Q: What does LDA give for a two-dimensional (2D) nanosheet of SnGeSSe (P21/m) (layer count 2)?
A: The electron affinity is 4.19 eV.

Q: What does HSE give for Ta2SnTe6 (C2/m) (remark: doubtful: it includes the strain energy of another functional's geometry)?
A: The formation energy is -0.35 eV/atom.

Task: estimate the r²SCAN result for a neutral In-site vacancy (site 6 of 7) in In7AlP6As2 (R3m) (48 atoms per supercell) (remark: doubtful: the moment doesn't fit the electron count, so bands are partly filled on this k-mesh).
Answer: net spin moment of the cell 0.556 μB and largest spin moment on one atom 0.108 μB

Q: What does r²SCAN+SOC give for PdAg3 (1 0 0) (Pmmn) (d_slab = 11.6 Å)?
A: The density of states within about 0.2 eV of the Fermi level is 0.260 states/eV per atom.

Task: estimate the GGA-PBEsol result for a (100) film of MgY2S3 (about 8 Å thick ({110} on the underlying cubic axes)).
Answer: lattice constant a 3.794 Å, lattice constant b 16.33 Å, mean distance to the nearest neighbour 2.594 Å and height between the outermost atoms 5.896 Å

Task: estimate the GGA-PBEsol result for Ba2SrEuPd4Zn4 (C2/m).
Answer: formation energy -0.51 eV/atom

Q: What does BEEF-vdW give for a neutral Cu vacancy (site 4 of 5) in Pt4NiCu11 (Fmmm) (32-atom cell)?
A: The density of states within about 0.4 eV of the Fermi level is 0.654 states/eV per atom.

Task: estimate the SG4 result for Zr2Ti3N5 (Immm) (remark: doubtful: it includes the strain energy of another functional's geometry).
Answer: formation energy -1.80 eV/atom

Q: What does HSE give for Zn4CdIn3Ga4 (I4mm) (remark: doubtful: it includes the strain energy of another functional's geometry)?
A: The energy of mixing from ZnInGa and ZnCdGa in the P4/nmm structure is 3.860 meV/atom.

Task: estimate the LDA result for a two-dimensional (2D) nanosheet of TiGeTe4 (Cmc21) (number of layers: 1).
Answer: computed band gap 0.40 eV

Task: estimate the WC result for Ti3VC2N2 (0 1 0) (Cm) (d_slab = 7.4 Å) (remark: doubtful: it includes the strain energy of another functional's geometry).
Answer: surface energy 3.34 J/m2

Q: What does LDA give for the (11-20) surface of KScSeTe (R3m) (4.1 Å film)?
A: The electron affinity is 3.29 eV.

Q: What does WC give for Hf2CrSi2 (P4/mbm)?
A: The density of states within about 0.4 eV of the Fermi level is 0.554 states/eV per atom.

Q: What does WC give for Cr2GaC (11-20) (R-3m) (d_slab = 8.5 Å) (remark: doubtful: it includes the strain energy of another functional's geometry)?
A: The surface energy is 2.49 J/m2.

Task: estimate the rMS-RPBEl result for Sc4SiGe3 (Cm).
Answer: computed band gap 0.00 eV

Q: What does MS-PBEl give for LaIr2GaGe (P4/nmm)?
A: The density of states within about 0.2 eV of the Fermi level is 0.604 states/eV per atom.

Task: estimate the MS0 result for a neutral H interstitial in Y2MnSnO6 (R3) (40-atom cell).
Answer: net spin moment of the cell 19 μB and largest spin moment on one atom 4.522 μB

Q: What does PBEsol+DMFT give for a Pd atom occupying a Mg lattice site in MgSiO3 post-perovskite (Cmcm) (1 out of 12)?
A: The largest lasting moment of a d shell in the paramagnet is 1.644 μB and the largest instantaneous moment of a d shell is 1.730 μB.

Task: estimate the r²SCAN+rVV10 result for PtSnMoS6 (P312).
Answer: formation energy -0.52 eV/atom

Q: What does r²SCAN give for ReB2-type WB2 (10-10) (P63/mmc) (d_slab = 5.0 Å)?
A: The density of states within about 0.2 eV of the Fermi level is 0.479 states/eV per atom.

Task: estimate the HSE06+D3(BJ) result for InGaSSe (1 0 0) (Pmn21) (d_slab = 7.7 Å).
Answer: computed band gap 1.87 eV

Q: What does GGA-PBEsol give for the (010) surface of La5Sn2Ge (Pbam) (19.0 Å film)?
A: The density of states within about 0.2 eV of the Fermi level is 1.079 states/eV per atom.

Task: estimate the r²SCAN+rVV10 result for Te substituting for As in AgIn2AsS2 (I-4m2) (1 in 5) (remark: doubtful: it includes the strain energy of another functional's geometry).
Answer: substitution energy 0.71 eV

Task: estimate the LDA result for a neutral Au-site vacancy in NaAuS (P63/mmc) (supercell size: 24 atoms, reference: pure elements) (remark: doubtful: it includes the strain energy of another functional's geometry).
Answer: formation energy 0.01 eV

Task: estimate the MS1 result for a neutral Ni-site vacancy in Hf5NiSb3 (P63/mcm) (36 atoms per supercell).
Answer: density of states within about 0.4 eV of the Fermi level 0.628 states/eV per atom

Q: What does r²SCAN give for a neutral N vacancy (site 1 of 2) in Nb8CN3 (P-3m1) (48-atom cell)?
A: The mean outward shift of the defect site's first shell of neighbours is 0.015 Å and the largest shift of a host atom is 0.027 Å.

Task: estimate the BEEF-vdW result for NbCo (10-10) (P63/mmc) (d_slab = 12.9 Å).
Answer: work function 4.48 eV

Q: What does GGA-PBEsol give for Y3Au2Ge4 (C2/m)?
A: The volume is 20.7 Å³/atom.

Task: estimate the GGA-PBEsol result for a thin film exposing the (001) face of ScVSb (≈13-Å-thick layer with the outermost Sc substituted by Zr, indices in the ordered crystal's lattice basis).
Answer: density of states within about 0.2 eV of the Fermi level 0.839 states/eV per atom, spin polarisation near the Fermi level 2.46 % and largest spin moment on one atom 0.302 μB

Q: What does HSE give for SnSi9 (Cm)?
A: The computed widest gap near the Fermi level is 0.712 eV and the computed gap between filled and empty levels is 0.712 eV.

Task: estimate the HSE result for Cu substituting for Zn in MgCd2Zn2O5 (I-4m2) (1 in 10) (remark: doubtful: it includes the strain energy of another functional's geometry).
Answer: substitution energy 2.21 eV

Q: What does LDA give for RuTlF6 (11-20) (R-3m) (d_slab = 3.8 Å) (remark: doubtful: it includes the strain energy of another functional's geometry)?
A: The surface energy is 0.23 J/m2.